First-principles data

Crystal & Symmetry & System & Method & Result \\
\hline
WNiOs & Ama2 & (100) surface, no spin & DFT-r2SCAN & work function 5.0 eV \\
Mo$_{3}$S$_{4}$ & P6$_{3}$/m, no. 176 & - & DFT-r2SCAN & energy of formation -0.7 eV per atom \\
KNa$_{2}$Sb & Fm$\bar{3}$m, no. 225 & compare: mixture & LDA against the same mixture & energy in LDA above the mixture of its competing phases -16 meV per atom \\
NaSr2RhO6 & P21 & - & DFT-r2SCAN & computed least direct gap 0.67 eV \\
LiTmAg3Al & R3m & - & DFT-r2SCAN & density 7.71 g/cm³; energy above competing phases 39 meV/atom; states at Fermi level 0.24 per eV per atom \\
AgCl$_{6}$Nb & R3, no. 146 & - & vdW-DF-cx & energy of formation -1.2 eV per atom \\
Cs$_{2}$Se & Fdd2, no. 43 & - & r2SCAN+rVV10 & computed band gap 2.3 eV \\
Ca$_{2}$N$_{2}$Zr & P$\bar{3}$m1, no. 164 & - & r2SCAN+rVV10 & net moment 0.0 μB per atom \\